formula  space group  case  functional  remark  band gap (at r2SCAN's highest stress) [eV]
Si  Fd-3m  in tension along [211], other stresses relaxed  HSE06 on r²SCAN geometries  on a coarse k-mesh that may miss the band edges  0.00